r2SCAN+rVV10 gives a surface Mo atom (bonded to 10 Mo, and to I of the adsorbate; level with the adsorbate-free surface's top heavy atom; one of 8 alike) beside reacted TiI4 (split into I3Ti (on Mo) and I (on Mo)) on bare Mo(110) (coverage 0.89 per nm²) (remark: other products may be lower) a shortest bond length Mo-Mo of 2.63 Å, a longest bond length Mo-Mo of 3.17 Å and a bond length Mo-I (to the adsorbate) of 3.12 Å.